r²SCAN run on Ca2MgZn2 [C2/c, monoclinic] finished: main component Vzz of the EFG tensor at Ca = 1.47 ×10²¹ V/m², electric field gradient asymmetry η at the calcium nucleus = 0.72, magnitude of e²qQ/h at the Ca site = 1.45 MHz, highest nuclear quadrupole resonance frequency of calcium = 0.294 MHz, main component Vzz of the EFG tensor at Mg = -0.59 ×10²¹ V/m², electric field gradient asymmetry η at the magnesium nucleus = 0.94
r²SCAN+rVV10 run on Sr3Pd2Bi4 [C2/m, monoclinic] finished: main component Vzz of the EFG tensor at Pd = -7.53 ×10²¹ V/m², electric field gradient asymmetry η at the palladium nucleus = 0.53, magnitude of e²qQ/h at the Pd site = 120 MHz, highest nuclear quadrupole resonance frequency of palladium = 34.3 MHz
r²SCAN run on ScTiGe [P-62m, hexagonal] finished: main component Vzz of the EFG tensor at Sc = -0.61 ×10²¹ V/m², electric field gradient asymmetry η at the scandium nucleus = 0.22, magnitude of e²qQ/h at the Sc site = 3.23 MHz, highest nuclear quadrupole resonance frequency of scandium = 0.689 MHz, main component Vzz of the EFG tensor at Ti = -1.66 ×10²¹ V/m², electric field gradient asymmetry η at the titanium nucleus = 0.09
r²SCAN run on HfAu6In [C2/m, monoclinic] finished: main component Vzz of the EFG tensor at Hf = -5.91 ×10²¹ V/m², electric field gradient asymmetry η at the hafnium nucleus = 0.72, magnitude of e²qQ/h at the Hf site = 482 MHz, highest nuclear quadrupole resonance frequency of hafnium = 97.6 MHz, main component Vzz of the EFG tensor at In = 6.24 ×10²¹ V/m², electric field gradient asymmetry η at the indium nucleus = 0.06